Relaxed structures from a DFT study of the ligand transfer F* + AlCl2(CH3) → Cl* + AlFCl(CH3), which hands Cl to a top Al atom (originally bonded to 6 F) on α-AlF3(01-12) at its sixfold site

They can include metastable forms and reference structures, such as a clean host or a free molecule. Learned potentials proposed many of the starting structures, and made any amorphous part.

A slab (Al49CCl2F144H3), relaxed in r2SCAN+rVV10 with the first 56 atoms held:
199
Lattice="13.872 0 0 0.5614 13.8607 0 0 0 27.5" pbc="T T F"
F 6.68 0.451 6
F 13.616 0.451 6.001
F 3.353 3.916 6
F 10.285 3.914 6.001
F 6.958 7.379 6.001
F 13.898 7.383 6
F 3.633 10.847 6
F 10.57 10.849 6
F 1.965 0.369 7.363
F 8.901 0.369 7.363
F 3.991 1.794 7.396
F 10.927 1.794 7.397
F 5.574 3.834 7.363
F 12.509 3.834 7.362
F 0.663 5.26 7.395
F 7.6 5.259 7.396
F 2.246 7.3 7.363
F 9.181 7.299 7.362
F 4.272 8.725 7.396
F 11.207 8.725 7.395
F 5.854 10.765 7.363
F 12.791 10.765 7.363
F 0.944 12.19 7.396
F 7.88 12.19 7.396
Al 0.153 0.141 7.579
Al 7.089 0.141 7.579
Al 3.762 3.606 7.579
Al 10.697 3.606 7.58
Al 0.434 7.072 7.579
Al 7.37 7.071 7.579
Al 4.042 10.536 7.579
Al 10.978 10.537 7.579
Al 3.605 0.18 7.966
Al 10.541 0.18 7.967
Al 0.277 3.646 7.966
Al 7.214 3.645 7.967
Al 3.886 7.111 7.966
Al 10.822 7.111 7.965
Al 0.559 10.576 7.966
Al 7.494 10.576 7.966
F 6.93 1.913 8.076
F 13.866 1.913 8.076
F 2.002 3.298 8.083
F 8.938 3.297 8.086
F 3.603 5.378 8.076
F 10.539 5.378 8.075
F 5.611 6.763 8.085
F 12.546 6.763 8.082
F 7.211 8.843 8.075
F 14.147 8.843 8.077
F 2.283 10.227 8.084
F 9.219 10.228 8.083
F 3.883 12.308 8.076
F 10.819 12.308 8.077
F 5.891 13.693 8.084
F 12.827 13.693 8.084
F 4.152 3.335 9.416
F 0.81 6.815 9.419
F 7.745 6.809 9.425
F 4.419 10.268 9.426
F 11.351 10.267 9.423
F 8.017 13.738 9.421
F 1.077 13.752 9.443
F 11.061 3.363 9.462
F 3.314 0.605 9.616
F 10.24 0.617 9.608
F 6.918 4.073 9.619
F 13.819 4.054 9.605
F 3.566 7.534 9.614
F 10.51 7.521 9.619
F 7.179 11.001 9.615
F 14.12 10.966 9.621
F 2.137 4.068 10.821
F 5.462 0.611 10.906
F 12.398 0.593 10.948
F 7.602 2.022 10.887
F 9.071 4.074 10.944
F 4.276 5.478 10.882
F 11.212 5.482 10.941
F 5.729 7.53 10.871
F 12.669 7.547 10.888
F 0.95 8.932 10.929
F 7.878 8.952 10.884
F 2.409 10.977 10.889
F 9.34 11.002 10.887
F 4.579 12.404 10.888
F 11.494 12.409 10.862
F 0.68 2.009 10.951
Al 7.208 0.281 11.139
Al 3.879 3.737 11.129
Al 0.545 7.201 11.139
Al 7.481 7.212 11.141
Al 4.161 10.669 11.144
Al 11.095 10.675 11.139
Al 0.286 0.252 11.191
Al 10.824 3.742 11.22
Al 10.67 0.278 11.328
Al 0.422 3.753 11.312
Al 4.018 7.206 11.346
Al 3.749 0.274 11.357
Al 7.351 3.753 11.361
Al 10.951 7.216 11.359
Al 0.693 10.662 11.369
Al 7.626 10.681 11.352
F 3.485 2.043 11.613
F 10.422 2.03 11.621
F 5.592 3.423 11.607
F 12.561 3.408 11.63
F 7.088 5.517 11.617
F 14.015 5.512 11.559
F 2.265 6.871 11.607
F 9.194 6.897 11.618
F 3.772 8.967 11.619
F 10.691 8.983 11.608
F 5.876 10.345 11.618
F 12.806 10.338 11.62
F 7.37 12.443 11.618
F 14.309 12.404 11.596
F 2.58 13.772 11.582
F 9.476 13.803 11.569
F 0.076 0.575 12.928
F 6.965 0.748 12.895
F 3.562 4.198 12.874
F 14.113 7.578 12.909
F 7.152 7.685 12.877
F 3.848 11.132 12.884
F 10.795 11.152 12.881
F 0.927 3.675 13.013
F 10.564 4.147 12.973
F 4.134 0.018 13.082
F 7.705 3.483 13.082
F 4.407 6.928 13.068
F 11.339 6.979 13.074
F 1.069 10.402 13.1
F 8.008 10.406 13.075
F 11.477 13.818 13.054
F 11.174 2.087 14.348
F 12.717 4.266 14.303
F 2.137 0.695 14.446
F 4.259 2.152 14.441
F 5.704 4.12 14.437
F 7.853 5.633 14.423
F 2.374 7.547 14.372
F 9.3 7.615 14.402
F 4.535 9.069 14.409
F 11.478 9.092 14.399
F 5.993 11.034 14.439
F 8.157 12.549 14.386
Al 3.966 3.878 14.525
Al 7.564 7.365 14.526
Al 4.249 10.81 14.534
Al 11.194 10.819 14.53
F 12.936 11.049 14.462
F 1.291 12.506 14.51
Al 7.29 0.419 14.558
Al 0.634 7.364 14.575
Al 0.404 0.388 14.701
F 9.046 0.636 14.69
F 13.917 2.15 14.682
Al 10.974 3.871 14.708
Al 10.837 0.375 14.848
Al 0.533 3.852 14.783
F 0.93 5.622 14.806
Al 3.867 0.398 14.93
Al 7.487 3.879 14.916
Al 4.138 7.327 14.895
Al 11.058 7.354 14.902
Al 7.764 10.804 14.908
F 13.116 13.831 14.868
Al 0.839 10.804 14.957
F 5.671 0.071 15.101
F 7.134 2.074 15.131
F 2.308 3.544 15.111
F 9.258 3.55 15.087
F 3.813 5.52 15.126
F 10.735 5.593 15.098
F 5.935 7.032 15.107
F 12.866 7.058 15.118
F 7.432 9.008 15.147
F 2.641 10.457 15.134
F 9.562 10.487 15.091
F 4.114 12.458 15.133
F 0.529 8.997 15.161
F 11.03 12.462 15.168
F 11.576 3.505 16.369
F 3.645 0.803 16.526
F 14.001 3.713 16.519
F 7.191 4.294 16.501
F 3.804 7.728 16.474
F 10.78 7.806 16.482
F 7.502 11.259 16.487
F 0.522 11.15 16.552
Cl 0.408 0.747 17.013
Cl 10.912 0.868 17.046
Al 12.782 2.528 17.32
C 12.737 2.926 19.192
H 12.124 3.807 19.396
H 13.743 3.128 19.567
H 12.33 2.099 19.775

A slab (Al49CCl2F144H3), relaxed in r2SCAN+rVV10 with the first 56 atoms held:
199
Lattice="13.872 0 0 0.5614 13.8607 0 0 0 27.5" pbc="T T F"
F 6.68 0.451 6
F 13.616 0.451 6.001
F 3.353 3.916 6
F 10.285 3.914 6.001
F 6.958 7.379 6.001
F 13.898 7.383 6
F 3.633 10.847 6
F 10.57 10.849 6
F 1.965 0.369 7.363
F 8.901 0.369 7.363
F 3.991 1.794 7.396
F 10.927 1.794 7.397
F 5.574 3.834 7.363
F 12.509 3.834 7.362
F 0.663 5.26 7.395
F 7.6 5.259 7.396
F 2.246 7.3 7.363
F 9.181 7.299 7.362
F 4.272 8.725 7.396
F 11.207 8.725 7.395
F 5.854 10.765 7.363
F 12.791 10.765 7.363
F 0.944 12.19 7.396
F 7.88 12.19 7.396
Al 0.153 0.141 7.579
Al 7.089 0.141 7.579
Al 3.762 3.606 7.579
Al 10.697 3.606 7.58
Al 0.434 7.072 7.579
Al 7.37 7.071 7.579
Al 4.042 10.536 7.579
Al 10.978 10.537 7.579
Al 3.605 0.18 7.966
Al 10.541 0.18 7.967
Al 0.277 3.646 7.966
Al 7.214 3.645 7.967
Al 3.886 7.111 7.966
Al 10.822 7.111 7.965
Al 0.559 10.576 7.966
Al 7.494 10.576 7.966
F 6.93 1.913 8.076
F 13.866 1.913 8.076
F 2.002 3.298 8.083
F 8.938 3.297 8.086
F 3.603 5.378 8.076
F 10.539 5.378 8.075
F 5.611 6.763 8.085
F 12.546 6.763 8.082
F 7.211 8.843 8.075
F 14.147 8.843 8.077
F 2.283 10.227 8.084
F 9.219 10.228 8.083
F 3.883 12.308 8.076
F 10.819 12.308 8.077
F 5.891 13.693 8.084
F 12.827 13.693 8.084
F 4.141 3.341 9.423
F 11.071 3.357 9.416
F 0.807 6.797 9.42
F 7.739 6.807 9.425
F 4.424 10.271 9.421
F 8.011 13.747 9.428
F 11.341 10.299 9.457
F 1.066 13.743 9.451
F 3.337 0.604 9.621
F 10.268 0.565 9.618
F 6.898 4.069 9.615
F 13.824 4.07 9.609
F 3.567 7.532 9.617
F 10.508 7.498 9.621
F 7.193 11.005 9.616
F 14.115 11.009 9.607
F 0.956 8.931 10.85
F 5.48 0.627 10.948
F 0.668 2.009 10.883
F 7.605 2.025 10.899
F 2.124 4.064 10.851
F 9.055 4.098 10.896
F 4.266 5.485 10.894
F 11.203 5.46 10.935
F 5.725 7.535 10.887
F 12.663 7.508 10.889
F 7.878 8.947 10.879
F 2.418 10.992 10.855
F 9.351 10.996 10.932
F 4.593 12.409 10.896
F 12.398 0.587 11.017
F 11.513 12.406 11.029
Al 3.868 3.741 11.139
Al 10.805 3.733 11.14
Al 0.543 7.201 11.136
Al 7.479 7.213 11.142
Al 4.163 10.676 11.139
Al 0.302 0.264 11.2
Al 7.219 0.278 11.157
Al 11.103 10.646 11.214
Al 0.409 3.739 11.331
Al 0.704 10.66 11.319
Al 3.764 0.278 11.37
Al 10.662 0.289 11.359
Al 7.339 3.757 11.35
Al 4.011 7.215 11.355
Al 10.948 7.189 11.368
Al 7.628 10.68 11.35
F 10.37 2.052 11.512
F 3.485 2.042 11.622
F 5.586 3.425 11.611
F 12.525 3.401 11.597
F 7.074 5.518 11.612
F 14.027 5.507 11.602
F 2.258 6.887 11.619
F 9.189 6.873 11.618
F 10.7 8.931 11.606
F 3.762 8.979 11.616
F 5.87 10.344 11.606
F 12.842 10.306 11.598
F 7.363 12.445 11.621
F 14.337 12.409 11.633
F 2.596 13.771 11.581
F 9.482 13.777 11.553
F 0.159 0.706 12.926
F 7.075 0.739 12.937
F 10.496 4.039 12.929
F 3.548 4.205 12.875
F 7.17 7.675 12.883
F 14.103 7.687 12.88
F 3.829 11.137 12.888
F 0.825 3.519 13.034
F 1.142 10.326 13.028
F 10.841 10.962 12.956
F 4.172 0.013 13.092
F 10.797 0.307 13.133
F 7.716 3.502 13.072
F 11.322 6.874 13.091
F 4.383 6.956 13.084
F 7.963 10.392 13.063
F 12.611 4.055 14.333
F 12.98 11.026 14.323
F 1.299 12.475 14.336
F 2.194 0.668 14.441
F 4.29 2.164 14.442
F 5.689 4.151 14.399
F 0.916 5.619 14.392
F 7.841 5.622 14.438
F 2.366 7.585 14.447
F 9.311 7.551 14.448
F 11.511 8.978 14.409
F 4.501 9.092 14.441
F 5.983 11.042 14.424
F 8.198 12.548 14.371
Al 3.95 3.89 14.526
Al 0.627 7.355 14.529
Al 7.565 7.361 14.536
Al 4.241 10.829 14.539
Al 7.344 0.403 14.618
Al 10.895 3.836 14.602
Al 0.464 0.384 14.682
Al 11.218 10.703 14.71
F 13.151 13.818 14.688
Al 0.833 10.791 14.779
F 10.939 12.459 14.827
Al 3.913 0.411 14.942
Al 0.519 3.866 14.856
Al 7.433 3.885 14.902
Al 4.136 7.333 14.926
Al 11.082 7.292 14.932
Al 7.76 10.796 14.887
Al 10.869 0.279 14.965
F 0.17 2.113 14.976
F 11.162 2.095 15.004
F 9.497 10.39 15.018
F 5.711 0.062 15.123
F 9.066 0.626 15.094
F 7.127 2.087 15.091
F 2.324 3.558 15.097
F 9.231 3.559 15.102
F 3.812 5.536 15.137
F 5.93 7.026 15.101
F 12.899 7.004 15.134
F 7.404 8.997 15.146
F 10.786 5.483 15.169
F 0.51 9.028 15.153
F 2.597 10.504 15.159
F 4.127 12.464 15.162
F 0.172 4.279 16.433
F 14.278 11.339 16.425
F 3.696 0.83 16.536
F 7.14 4.256 16.498
F 3.847 7.748 16.512
F 10.781 7.665 16.523
F 7.491 11.278 16.46
F 11.894 13.739 16.691
Cl 0.485 0.125 16.951
Cl 11.614 10.726 16.962
Al 13.137 12.487 17.369
C 13.158 12.428 19.289
H 13.643 11.512 19.637
H 12.143 12.42 19.691
H 13.692 13.271 19.731

A slab (Al49CCl2F144H3), relaxed in r2SCAN+rVV10 with the first 56 atoms held:
199
Lattice="13.872 0 0 0.5614 13.8607 0 0 0 27.5" pbc="T T F"
F 6.68 0.451 6
F 13.616 0.451 6.001
F 3.353 3.916 6
F 10.285 3.914 6.001
F 6.958 7.379 6.001
F 13.898 7.383 6
F 3.633 10.847 6
F 10.57 10.849 6
F 1.965 0.369 7.363
F 8.901 0.369 7.363
F 3.991 1.794 7.396
F 10.927 1.794 7.397
F 5.574 3.834 7.363
F 12.509 3.834 7.362
F 0.663 5.26 7.395
F 7.6 5.259 7.396
F 2.246 7.3 7.363
F 9.181 7.299 7.362
F 4.272 8.725 7.396
F 11.207 8.725 7.395
F 5.854 10.765 7.363
F 12.791 10.765 7.363
F 0.944 12.19 7.396
F 7.88 12.19 7.396
Al 0.153 0.141 7.579
Al 7.089 0.141 7.579
Al 3.762 3.606 7.579
Al 10.697 3.606 7.58
Al 0.434 7.072 7.579
Al 7.37 7.071 7.579
Al 4.042 10.536 7.579
Al 10.978 10.537 7.579
Al 3.605 0.18 7.966
Al 10.541 0.18 7.967
Al 0.277 3.646 7.966
Al 7.214 3.645 7.967
Al 3.886 7.111 7.966
Al 10.822 7.111 7.965
Al 0.559 10.576 7.966
Al 7.494 10.576 7.966
F 6.93 1.913 8.076
F 13.866 1.913 8.076
F 2.002 3.298 8.083
F 8.938 3.297 8.086
F 3.603 5.378 8.076
F 10.539 5.378 8.075
F 5.611 6.763 8.085
F 12.546 6.763 8.082
F 7.211 8.843 8.075
F 14.147 8.843 8.077
F 2.283 10.227 8.084
F 9.219 10.228 8.083
F 3.883 12.308 8.076
F 10.819 12.308 8.077
F 5.891 13.693 8.084
F 12.827 13.693 8.084
F 4.141 3.342 9.422
F 11.074 3.343 9.426
F 0.809 6.797 9.42
F 7.748 6.808 9.425
F 4.422 10.266 9.423
F 11.356 10.266 9.42
F 8.033 13.734 9.42
F 1.075 13.751 9.458
F 3.296 0.604 9.613
F 10.246 0.608 9.617
F 6.902 4.071 9.616
F 13.84 4.055 9.62
F 3.572 7.534 9.615
F 10.509 7.536 9.615
F 7.185 10.997 9.617
F 14.106 11.007 9.606
F 0.943 8.938 10.85
F 5.465 0.602 10.86
F 12.402 0.596 10.939
F 0.668 2.009 10.937
F 7.606 2.02 10.883
F 2.128 4.064 10.876
F 9.064 4.069 10.884
F 4.276 5.484 10.882
F 11.209 5.484 10.881
F 5.738 7.531 10.879
F 12.672 7.529 10.883
F 7.888 8.948 10.887
F 2.41 10.982 10.876
F 9.348 10.995 10.886
F 4.568 12.403 10.875
F 11.495 12.409 10.875
Al 7.21 0.279 11.137
Al 3.879 3.74 11.14
Al 10.816 3.743 11.145
Al 0.552 7.202 11.136
Al 7.488 7.209 11.142
Al 4.167 10.671 11.14
Al 11.099 10.672 11.133
Al 0.282 0.269 11.219
Al 3.753 0.278 11.344
Al 10.958 7.21 11.35
Al 0.693 10.665 11.315
Al 10.682 0.281 11.354
Al 0.416 3.741 11.361
Al 7.351 3.747 11.353
Al 4.024 7.21 11.351
Al 7.633 10.678 11.355
F 3.497 2.042 11.609
F 10.424 2.046 11.616
F 5.598 3.425 11.611
F 12.531 3.428 11.617
F 7.1 5.512 11.615
F 14.035 5.511 11.611
F 2.269 6.89 11.613
F 9.205 6.889 11.615
F 3.774 8.972 11.613
F 10.708 8.975 11.614
F 5.883 10.346 11.616
F 12.814 10.34 11.603
F 7.382 12.44 11.613
F 14.322 12.408 11.625
F 2.574 13.79 11.608
F 9.487 13.813 11.597
F 6.911 0.74 12.876
F 3.575 4.218 12.872
F 10.512 4.216 12.881
F 7.181 7.675 12.88
F 14.121 7.683 12.879
F 3.859 11.12 12.88
F 10.818 11.14 12.876
F 4.191 0.003 13.043
F 13.896 0.671 12.969
F 1.06 10.312 13.032
F 0.811 3.505 13.076
F 7.736 3.479 13.073
F 11.346 6.935 13.071
F 4.415 6.954 13.074
F 8.025 10.411 13.076
F 11.595 13.854 13.068
F 2.164 0.638 14.317
F 1.199 12.446 14.299
F 9.055 0.637 14.412
F 11.191 2.143 14.39
F 4.292 2.157 14.366
F 5.729 4.117 14.433
F 12.659 4.111 14.432
F 0.948 5.616 14.421
F 7.87 5.615 14.413
F 2.396 7.591 14.408
F 9.332 7.566 14.432
F 4.555 9.085 14.44
F 11.482 9.072 14.378
F 6.015 11.043 14.431
F 8.164 12.541 14.426
Al 7.309 0.419 14.531
Al 3.986 3.884 14.52
Al 10.922 3.885 14.53
Al 0.662 7.342 14.525
Al 7.586 7.349 14.53
Al 4.276 10.824 14.539
Al 11.183 10.8 14.525
F 12.949 10.999 14.539
Al 0.444 0.364 14.708
Al 0.863 10.759 14.792
Al 3.882 0.42 14.874
Al 10.819 0.402 14.901
Al 0.559 3.85 14.918
Al 7.491 3.867 14.918
Al 4.161 7.332 14.917
Al 11.098 7.328 14.907
Al 7.77 10.798 14.922
F 12.578 0.05 15.039
F 5.684 0.094 15.094
F 0.236 2.086 15.103
F 7.187 2.067 15.13
F 2.368 3.552 15.101
F 9.292 3.57 15.092
F 3.848 5.536 15.117
F 10.795 5.536 15.141
F 5.959 7.028 15.108
F 12.906 7.042 15.095
F 7.459 8.996 15.13
F 2.622 10.471 15.062
F 9.569 10.468 15.101
F 11.056 12.446 15.122
F 4.122 12.479 15.078
F 0.539 9.007 15.168
F 1.401 13.766 16.412
F 3.599 0.867 16.45
F 0.282 4.299 16.496
F 7.213 4.289 16.501
F 3.841 7.74 16.496
F 10.84 7.789 16.483
F 7.499 11.208 16.507
F 0.654 11.26 16.489
Cl 10.457 0.922 16.955
Al 1.344 12.483 17.651
Cl 3.281 11.73 17.989
H 12.93 12.988 18.615
C 13.943 12.903 19.016
H 13.615 -0.001 19.489
H 13.93 12.148 19.805

A slab (Al49CCl2F144H3), relaxed in r2SCAN+rVV10 with the first 56 atoms held:
199
Lattice="13.872 0 0 0.5614 13.8607 0 0 0 27.5" pbc="T T F"
F 6.68 0.451 6
F 13.616 0.451 6.001
F 3.353 3.916 6
F 10.285 3.914 6.001
F 6.958 7.379 6.001
F 13.898 7.383 6
F 3.633 10.847 6
F 10.57 10.849 6
F 1.965 0.369 7.363
F 8.901 0.369 7.363
F 3.991 1.794 7.396
F 10.927 1.794 7.397
F 5.574 3.834 7.363
F 12.509 3.834 7.362
F 0.663 5.26 7.395
F 7.6 5.259 7.396
F 2.246 7.3 7.363
F 9.181 7.299 7.362
F 4.272 8.725 7.396
F 11.207 8.725 7.395
F 5.854 10.765 7.363
F 12.791 10.765 7.363
F 0.944 12.19 7.396
F 7.88 12.19 7.396
Al 0.153 0.141 7.579
Al 7.089 0.141 7.579
Al 3.762 3.606 7.579
Al 10.697 3.606 7.58
Al 0.434 7.072 7.579
Al 7.37 7.071 7.579
Al 4.042 10.536 7.579
Al 10.978 10.537 7.579
Al 3.605 0.18 7.966
Al 10.541 0.18 7.967
Al 0.277 3.646 7.966
Al 7.214 3.645 7.967
Al 3.886 7.111 7.966
Al 10.822 7.111 7.965
Al 0.559 10.576 7.966
Al 7.494 10.576 7.966
F 6.93 1.913 8.076
F 13.866 1.913 8.076
F 2.002 3.298 8.083
F 8.938 3.297 8.086
F 3.603 5.378 8.076
F 10.539 5.378 8.075
F 5.611 6.763 8.085
F 12.546 6.763 8.082
F 7.211 8.843 8.075
F 14.147 8.843 8.077
F 2.283 10.227 8.084
F 9.219 10.228 8.083
F 3.883 12.308 8.076
F 10.819 12.308 8.077
F 5.891 13.693 8.084
F 12.827 13.693 8.084
F 4.152 3.335 9.416
F 0.81 6.815 9.419
F 7.745 6.809 9.425
F 4.419 10.268 9.426
F 11.351 10.267 9.423
F 8.017 13.738 9.421
F 1.077 13.752 9.443
F 11.062 3.363 9.462
F 3.314 0.605 9.616
F 10.24 0.617 9.608
F 6.917 4.073 9.619
F 13.819 4.055 9.605
F 3.566 7.534 9.614
F 10.511 7.521 9.619
F 7.179 11.001 9.615
F 14.12 10.966 9.621
F 2.137 4.068 10.821
F 5.462 0.611 10.906
F 12.398 0.593 10.948
F 7.602 2.022 10.887
F 9.071 4.074 10.943
F 4.276 5.478 10.882
F 11.212 5.482 10.941
F 5.729 7.53 10.872
F 12.669 7.547 10.888
F 0.95 8.932 10.929
F 7.878 8.952 10.884
F 2.409 10.976 10.889
F 9.34 11.002 10.887
F 4.579 12.404 10.888
F 11.493 12.408 10.863
F 0.68 2.009 10.95
Al 7.208 0.281 11.139
Al 3.879 3.737 11.13
Al 0.545 7.201 11.139
Al 7.481 7.212 11.142
Al 4.161 10.669 11.144
Al 11.095 10.674 11.139
Al 0.286 0.253 11.192
Al 10.824 3.742 11.219
Al 10.67 0.278 11.329
Al 0.422 3.753 11.312
Al 4.018 7.206 11.346
Al 3.749 0.274 11.357
Al 7.351 3.753 11.36
Al 10.951 7.216 11.36
Al 0.693 10.661 11.369
Al 7.626 10.68 11.352
F 3.485 2.042 11.613
F 10.422 2.03 11.62
F 5.592 3.423 11.607
F 12.561 3.408 11.629
F 7.088 5.517 11.617
F 14.016 5.513 11.559
F 2.265 6.871 11.607
F 9.194 6.898 11.618
F 3.773 8.967 11.619
F 10.691 8.983 11.608
F 5.875 10.345 11.617
F 12.806 10.338 11.62
F 7.37 12.443 11.617
F 14.309 12.403 11.596
F 2.58 13.772 11.582
F 9.476 13.803 11.569
F 0.077 0.575 12.928
F 6.965 0.748 12.894
F 3.562 4.198 12.874
F 14.113 7.579 12.91
F 7.153 7.685 12.878
F 3.847 11.132 12.883
F 10.796 11.15 12.882
F 0.927 3.676 13.013
F 10.563 4.147 12.972
F 4.134 0.018 13.081
F 7.705 3.484 13.082
F 4.407 6.928 13.068
F 11.34 6.981 13.074
F 1.069 10.402 13.1
F 8.009 10.405 13.074
F 11.476 13.818 13.055
F 11.174 2.087 14.347
F 12.717 4.266 14.301
F 2.138 0.695 14.448
F 4.259 2.152 14.442
F 5.704 4.12 14.438
F 7.853 5.633 14.426
F 2.374 7.547 14.373
F 9.3 7.616 14.402
F 4.535 9.069 14.41
F 11.478 9.092 14.408
F 5.993 11.034 14.436
F 8.158 12.549 14.384
Al 3.966 3.877 14.525
Al 7.564 7.366 14.527
Al 4.249 10.81 14.533
Al 11.194 10.82 14.532
F 12.936 11.049 14.462
F 1.291 12.507 14.508
Al 7.29 0.419 14.557
Al 0.633 7.365 14.575
Al 0.404 0.389 14.702
F 9.046 0.635 14.691
F 13.917 2.151 14.681
Al 10.974 3.869 14.706
Al 10.837 0.376 14.849
Al 0.532 3.853 14.783
F 0.93 5.623 14.805
Al 3.868 0.397 14.93
Al 7.487 3.878 14.917
Al 4.138 7.327 14.896
Al 11.057 7.352 14.904
Al 7.764 10.805 14.907
F 13.117 13.832 14.869
Al 0.839 10.805 14.957
F 5.672 0.07 15.1
F 7.134 2.073 15.13
F 2.307 3.544 15.111
F 9.258 3.548 15.085
F 3.812 5.52 15.126
F 10.734 5.591 15.094
F 5.935 7.033 15.107
F 12.866 7.058 15.119
F 7.432 9.009 15.148
F 2.641 10.456 15.133
F 9.561 10.489 15.092
F 4.114 12.457 15.133
F 0.529 8.997 15.161
F 11.031 12.463 15.169
F 11.575 3.506 16.367
F 3.651 0.801 16.528
F 14 3.715 16.519
F 7.19 4.29 16.503
F 3.804 7.728 16.475
F 10.778 7.793 16.487
F 7.499 11.261 16.485
F 0.525 11.153 16.552
Cl 0.406 0.753 17.015
Cl 10.911 0.869 17.047
Al 12.779 2.531 17.321
C 12.7 2.93 19.193
H 11.866 3.6 19.417
H 13.617 3.418 19.532
H 12.568 2.027 19.791
